Formula, System, Method, Remark, Spin-up specific resistance [fΩ m²], Spin-down channel area-specific resistance [fΩ m²]
Mn_Si substitutional defect at the (101) twin boundary of MnP-type NiSi, 1.98 solutes per nm² of boundary, r2SCAN + Landauer transport, this method missed its lab check on pure metals' clean boundaries; a lower structure may exist; what a magnetic solute adds depends strongly on the functional; may not be converged, 4.82, 5.02
Co at the Σ3(112)[11̄0] symmetric tilt GB in fcc Rh, "on Rh sites, solute coverage 1.41 atoms/nm²", PBEsol + Landauer transport, the same calculation in r2SCAN missed its lab check on pure metals' clean boundaries; what a magnetic solute adds depends strongly on the functional; may not be converged, 0.790, 0.818
Mo-decorated Σ27 (115)[11̄0] STGB in face-centered cubic Cu, "on Cu sites, solute coverage 1.0 atoms/nm²", r2SCAN + Landauer transport, this method missed its lab check on pure metals' clean boundaries; may depend on the cell's size; what a magnetic solute adds depends strongly on the functional; the functionals differ on the solute's moment; may not be converged; the boundary changed form in its last relaxation, 0.737, 0.724
cobalt at a coherent Σ3 (111)[11̄0] twin boundary in face-centered cubic iridium, "on Ir sites, solute coverage 5.21 atoms/nm²", LDA + Landauer transport, the same calculation in r2SCAN missed its lab check on pure metals' clean boundaries; what a magnetic solute adds depends strongly on the functional; may not be converged, 0.629, 0.291
substitutional Mn on the Al site of the Σ9(221)[11̄0] symmetric tilt grain boundary in CsCl-type RuAl, 3.75 solutes per nm² of boundary, LDA + Landauer transport, the same calculation in r2SCAN missed its lab check on pure metals' clean boundaries; the solute hardly binds there; the solute's site lies off the boundary plane; what a magnetic solute adds depends strongly on the functional; may not be converged, 2.50, 2.03
Mn substituting for Si at the (101) twin boundary in C54 TiSi2, "2.49 solute atoms per nm², with a the shortest axis and c the longest", LDA + Landauer transport, the same calculation in r2SCAN missed its lab check on pure metals' clean boundaries; what a magnetic solute adds depends strongly on the functional; may not be converged, 1.87, 3.15